Calculations on the Heᵢ defect in tetragonal WSi₂ (tungsten silicide) (I4/mmm) (p(He) = 1 bar, compound formation neglected) with r²SCAN+rVV10 on rescaled r²SCAN geometries (remark: not checked against measurements) yield a log10 of the solubility in He atoms per host atom (100 °C) of -86.6, a log10 of the solubility in He atoms per host atom (400 °C) of -51.0 and a log10 of the solubility in He atoms per host atom (800 °C) of -34.6.